Calculations on Zr(N(CH3)2)4 adsorbed on Si-terminated ZrSi2(021) (axes c < a < b) with rev-vdW-DF2 yield a nearest-neighbour Zr_ads–Si_surf distance of 3.20 angstrom, a shortest Zr_ads–Zr_surf distance of 3.37 angstrom, a nearest-neighbour N_ads–Si_surf distance of 1.88 angstrom, a d_max(Zr-N) within the adsorbate of 2.48 angstrom and a d_max(C-N) within the adsorbate of 1.48 angstrom.
Calculations on ZrCl₄ adsorbate on a clean TiSi₂(001) substrate (C54 phase) (non-dissociative adsorption, θ = 0.64 nm⁻²) with rev-vdW-DF2 (remark: partly dissociated, with a bond stretched by over 18%; the thin slab distorts; the surface is metastable, as it has a lower form) yield a shortest interfacial Zr-Si bond, adsorbate Zr to substrate Si of 2.59 angstrom.